Calculated properties

## F in place of one Ir atom 3.5 Å below the Si-terminated IrSi(011) surface, axes b < a < c, F relaxes off the site
RPBE on rescaled rev-vdW-DF2 geometries results
remark: the same calculation in rev-vdW-DF2 missed its lab check on pure metals
substitution energy (F taken from gaseous HF minus ½ H2, Ir returned to solid Ir): 2.75 eV